Calculated properties

r2SCAN+rVV10 run on ZnCd2S3 (P63mc, hexagonal) finished: formation energy = -0.87 eV/atom
LDA run on Hg3As2I2 (C2/m, monoclinic), under an applied pressure of 1 GPa finished: theoretical band gap = 0.00 eV
PBEsol run on AgPd3Al3 (Imm2) finished: formation energy = -0.63 eV/atom
r2SCAN run on PbSnSSe (R3m) finished: lowest optical phonon at the zone centre (negative if imaginary) = -42.94 cm⁻¹
PET-OMAD-S (machine-learned potential) run on ordered Mg0.5Zn0.5O (R3m, rhombohedral), biaxial ε∥ = -0.5%, (0001) plane finished: volume = 11.8 Å³/atom
MACE-MPA-0 (machine-learned potential) run on NiPt2Mg (Cmmm, orthorhombic) finished: volume = 14.4 Å³/atom
PBEsol run on ordered Mg0.8Cd0.2O (I4/m, tetragonal) finished: theoretical smallest direct gap = 3.132 eV
DD-r2SCANH+SOC run on Ca3SrK2Rb2Sb4 (Fmm2, orthorhombic) finished: theoretical band gap = 2.61 eV